First-principles data

a Si dangling bond (backed by two C and one N) near the interface of nitrided SiO2 on 4H-SiC(11-20), 0.6 Å into the 4H-SiC from interface 1, total charge 0, reaction: Si-H + H2O → Si-OH + H2; HISS (remark: one path at one site in one model; not checked against measurements); initial-state energy relative to the isolated neutral passivated site and gas-phase H2O: 0.43 eV; transition-state energy E_TS referenced to the isolated neutral passivated dangling bond and H2O(g): 1.71 eV; energy of the final state with respect to the neutral passivated site alone and a free H2O molecule: 0.09 eV
SiO2 on biaxially strained Si0.75Ge0.25(001) (in-plane lattice constant of Si), Si dangling bond (backed by two Si and one Ge, a model of the Pb1 centre) near the interface, 1.0 Å into the Si0.75Ge0.25 from interface 1, total charge 0, reaction: Si-H + H2O → Si-OH + H2; DFT-HSE06 (remark: one path at one site in one model; not checked against measurements); initial-state energy relative to the isolated neutral passivated site and gas-phase H2O: 0.02 eV; transition-state energy E_TS referenced to the isolated neutral passivated dangling bond and H2O(g): 2.16 eV